{"formula": "TiNi15Sn4", "sg": "P4/mmm", "xc": "DFT (r2SCAN)", "elastic constant (C11) [GPa]": 270, "elastic constant (C12) [GPa]": 155, "elastic constant (C13) [GPa]": 151, "elastic constant (C33) [GPa]": 271, "elastic constant (C44) [GPa]": 114, "elastic constant (C66) [GPa]": 114}